DFT-r2SCAN predicts that orthorhombic Ta6Ni3Pt [Amm2] has an average distance d_avg from Pt to the 9 nearest atoms of 2.667 Å.